DFT results

## trigonal BiZnLiF<sub>6</sub> (P3)
SevenNet-0 (machine-learned potential) results
remark: without LO-TO splitting
maximum zone-center phonon frequency (no LO-TO splitting): 416 cm⁻¹

## monoclinic CdPb<sub>3</sub>Se<sub>4</sub> (C2/m), under biaxial strain of -1.5% in the (010) plane
PBEsol results
remark: without LO-TO splitting
maximum zone-center phonon frequency (no LO-TO splitting): 154 cm⁻¹

## orthorhombic IrAsTe (Pmn2<sub>1</sub>), under biaxial strain of +1% in the (100) plane
PBEsol results
remark: without LO-TO splitting
maximum zone-center phonon frequency (no LO-TO splitting): 263 cm⁻¹

## tetragonal AgMgBaGe<sub>2</sub> (I-4m2)
PBEsol results
remark: without LO-TO splitting
maximum zone-center phonon frequency (no LO-TO splitting): 250 cm⁻¹

## cubic trinickel silicide (Pm-3m), uniaxially strained by +1% along [110]
GFN1-xTB (tight binding) results
remark: without LO-TO splitting
maximum zone-center phonon frequency (no LO-TO splitting): 159 cm⁻¹

## tetragonal GeSi<sub>2</sub> (I4<sub>1</sub>/amd), uniaxially strained by -2% along [100]
r2SCAN results
remark: without LO-TO splitting
maximum zone-center phonon frequency (no LO-TO splitting): 501 cm⁻¹

## trigonal B<sub>2</sub>Al<sub>4</sub>AsSb<sub>5</sub> (P3m1)
PET-OMat-S (machine-learned potential) results
remark: without LO-TO splitting
maximum zone-center phonon frequency (no LO-TO splitting): 532 cm⁻¹

## orthorhombic AuRb<sub>3</sub>I<sub>4</sub> (Cmmm)
PET-OMat-S (machine-learned potential) results
remark: doubtful: it relaxed to a cell whose proportions differ from the given one's by over 8%; without LO-TO splitting
maximum zone-center phonon frequency (no LO-TO splitting): 181 cm⁻¹